With MACE-MPA-0 (machine-learned potential), we obtain for NiAuAgIn2 [#156] (remark: without LO-TO splitting) a highest optical phonon frequency at Γ of 180 cm⁻¹.